Computed values

Q: What does PBE give for Ru in Im-3m, #229?
A: The density of states within about 0.2 eV of the Fermi energy is 1.978 states/eV per atom and the average Fermi velocity is 3.635 10⁵ m/s.